First-principles data

Al3MoO6 [R-3]; r2SCAN+U; calculated band gap E_g 4.1 eV
HfWNi2Ir4 [Amm2]; r2SCAN meta-GGA; calculated band gap E_g 0.0 eV